DFT results

missing oxygen atom with 2 added fluorine atoms near the interface of o-Hf0.5Zr0.5O2(100) on a-Al2O3, 0.7 Å into the amorphous Al2O3 from interface 1 / HSE06 (remark: one site in one model; a lower structure may be missing; not checked against measurements) / binding energy (positive if bound) relative to 2 separate atoms of interstitial F 4.5 Å into the amorphous Al2O3 (Fermi level at the VBM of orthorhombic Hf0.5Zr0.5O2): 6.45 eV / binding energy (positive if bound) relative to 2 separate atoms of interstitial F 4.5 Å into the amorphous Al2O3 (Fermi level at mid-gap of orthorhombic Hf0.5Zr0.5O2): 3.52 eV
HfN in Fm-3m, cubic, tin diffusion by exchange with a vacancy, on Hf's site, paired with a vacancy of Hf / RPBE on r2SCAN geometries (remark: the same calculation in r2SCAN missed its lab check) / activation energy of diffusion at a fixed vacancy concentration: 3.33 eV